Calculated properties

formula & case & method & remark & (-1/-2) charge transition level above the VBM of 4H-SiC [eV] & (-2/-3) charge transition level above the VBM of 4H-SiC [eV] \\
\hline
Si vacancy near the interface of SiO2 on the polar faces of 4H-SiC (model 4) & 3.8 Å into the 4H-SiC from interface 2, the C face, (000-1), of 4H-SiC against SiO2, at a site bonded to 4 C & r2SCAN & one site in one model; the same calculation in HSE06 missed its lab check & 1.95 & 2.42 \\